r²SCAN+rVV10 gives the (0001) surface of Cu2B3N3I2 in P321 (another cut) a surface energy of 0.22 J/m2.

PBE predicts that NiAs-type PtSb(0001) surface in P63/mmc has a surface energy of 0.63 J/m2.

r2SCAN predicts that orthorhombic NbRuB(201) surface in Pmma has a surface energy of 2.99 J/m2.

r²SCAN+rVV10 predicts that the (0001) surface of ThNCl in R-3m has a surface energy of 0.11 J/m2.

r²SCAN+rVV10 gives rhombohedral ordered Cd0.6Zn0.4Cl2(01-12) surface in R-3m a surface energy of 0.17 J/m2.

r²SCAN+rVV10 predicts that the (023) surface of Ta3N5 in Cmcm has a surface energy of 1.51 J/m2.

r2SCAN gives orthorhombic HoPdGe(010) surface in Imm2 a surface energy of 1.53 J/m2.

r2SCAN predicts that cubic AcRh2(111) surface in Fd-3m (alternative termination) has a surface energy of 1.42 J/m2.

PBE predicts that rock-salt cadmium selenide(311) surface (remark: perhaps lowered by a distortion) has a surface energy of 0.14 J/m2.

r2SCAN predicts that orthorhombic DyNiGe2(001) surface in Cmcm (spin polarization neglected) has a surface energy of 1.07 J/m2.

r²SCAN+rVV10 gives hexagonal Ra3ScPo2S3(11-20) surface in P63/mcm a surface energy of 0.58 J/m2.

r2SCAN gives orthorhombic Mg2In(010) surface in Cmcm a surface energy of 0.49 J/m2.